Formula	Space group	experiment	Method	Result
SnCa₂SiO₄I₂	No. 2	-	HSE	calculated lowest direct bandgap 4.26 eV; calculated Eg^SOC 4.09 eV
Mg2AlO2(BO3)	P2/m	-	r²SCAN	calculated lowest direct bandgap 4.03 eV
SnScSe₃	No. 162	-	HSE	calculated lowest direct bandgap 1.10 eV
24R-silicon carbide	-	SiC (4H, P63mc): density = 3.2 g/cm³; SiC (cubic, F-43m): smallest direct gap = 6.0 eV (300 K)	HSE	calculated lowest direct bandgap 3.81 eV; D_calc 3.24 g/cm³; energy above the convex hull of competing phases -276 meV/atom